According to r2SCAN+U, Ti$_2$FeO$_6$ (P4$_2$/mnm) has a density of 4.40 g/cm³.
According to r²SCAN, Mo$_{13}$N$_{18}$ (P$\bar{6}$2m) has a shear modulus of 217 GPa and a Young's modulus of 532 GPa.